DFT results

clean rutile TiO₂ (110) surface, ordered monolayer of the phosphonic acid C11H23O3P (R-PO(OH)2 → RPO3H* + H*, R = undec-10-enyl, H* on a surface anion) by rev-vdW-DF2 (remark: not checked against measurements; sensitive to the slab's thickness; a small difference, which magnifies errors; at one density or more, not every molecule is bonded to the surface; at one density or more, protons moved, so the layer isn't quite the equation's product) -> grafting energy per additional molecule between grafting densities of 3.49 and 5.23 nm⁻² (negative = favourable) -1.7 eV